Compound & Space group & Functional & Longitudinal speed of sound in a polycrystal [km/s] & Transverse speed of sound in a polycrystal [km/s] & Elastic Debye temperature [K] & experiment \\
\hline
Pd & Fm-3m & GGA-PBE & 4.436 & 1.914 & 259.0 & longitudinal speed of sound 4.57 km/s (ultrasonic), transverse speed of sound 1.958 km/s (298 K, quasi-isotropic), Debye temperature 270 K (resistivity, high-temperature value, from about a third of theta to theta) \\